Simulation summary

Calculations on a substitutional indium impurity at the tin site (In<sub>Sn</sub>) (site 2 of 4) in ordered Sn<sub>0.5</sub>Ge<sub>0.5</sub> (P3m1, no. 156) (6.25% In doping, +1% biaxial strain in the (0001) plane) with r2SCAN (remark: doubtful) yield a net spin magnetic moment per cell of 0.000 Bohr magnetons and a largest local magnetic moment (spin contribution) of 0.000 Bohr magnetons.
With PBEsol, we obtain for C54 Si<sub>2</sub>Ti (001) (t<sub>film</sub> = 10.6 Å) a surface energy of 2.1 J/m^2.
With r2SCAN, we obtain for ordered PbS<sub>0.5</sub>Se<sub>0.5</sub> (11-20) (R-3m, no. 166) (t<sub>film</sub> = 8.5 Å) a conduction band minimum below the vacuum level of 3.3 eV.
Calculations on a (100) slab of Na<sub>3</sub>Sn (slab thickness of about 10 Å) with PW91 yield a N(E) within ~0.2 eV of E<sub>F</sub> of 0.585 states/eV per atom.
With WC, we obtain for AlInNSb (11-20) (P3m1, no. 156) (t<sub>film</sub> = 3.9 Å) a conduction band minimum below the vacuum level of 3.5 eV.
Calculations on MgZn5S2Se3Te (Pm) with LDA yield a hole conductivity effective mass (directional harmonic mean) of 0.278 mₑ.
With r2SCAN+rVV10, we obtain for a neutral tin vacancy (V<sub>Sn</sub>) in a sheet of PtS<sub>4</sub>Se<sub>4</sub>Sn<sub>2</sub>Zr (calculated in a cell of 36 atoms) a conduction band minimum below the vacuum level of 5.3 eV.
Calculations on an atomically thin sheet of PtSTe<sub>3</sub>Ti (Pm, no. 6) (2 monolayers) with r2SCAN+rVV10 (remark: doubtful) yield an electron work function of 4.5 eV.